Computed values

- W<sub>2</sub>VTi in F-43m: HSE06 bulk modulus 235 GPa
- Al<sub>2</sub>GaPAs<sub>2</sub> in I-4m2: GFN1-xTB (tight binding) bulk modulus 65 GPa
- MoV<sub>3</sub>Si<sub>2</sub> in Cmmm: PET-OMAD-S (machine-learned potential) bulk modulus 195 GPa
- Ir<sub>7</sub>W in Fm-3m: SevenNet-0 (machine-learned potential) bulk modulus 324 GPa
- Sn<sub>2</sub>Ge<sub>2</sub>STe<sub>3</sub> in Pm: LDA bulk modulus 33 GPa
- La3InS in Pm-3m: PBEsol bulk modulus 57 GPa
- PdRb<sub>2</sub>ClF<sub>2</sub>Br in Amm2: PBEsol bulk modulus 17 GPa
- MgCu2SiTe4 in I-42m: r2SCAN bulk modulus 60 GPa